Calculated properties

When a neutral Mo-on-W antisite defect (Mo_{W}) (next to 9 Co, 1 Mo and 2 W) in W2MoCo3 (Pmm2) (36-site supercell) is calculated with r²SCAN, the density of states within about 0.4 eV of the Fermi energy is 1.102 states/eV per atom.